Calculated properties

polar orthorhombic hafnium dioxide (Pca2$_1$, No. 29), strontium-titanium pair (Sr$_{\mathrm{Hf}}$–Ti$_{\mathrm{Hf}}$) / DFT-HSE06 (remark: the host may rearrange around Sr_Hf–Ti_Hf(+1)) / total magnetic moment in charge state +1 1 Bohr magnetons